DFT results

Within rev-vdW-DF2, the elementary step N2* → 2N* on Ru(0001) with an O precoverage of 11.8 × 10¹⁴ atoms/cm² (simulation cell of 1.02 nm² in the surface plane) (remark: not checked against measurements) is found to have a ΔEr (each adsorbed species calculated separately) of 0.76 eV.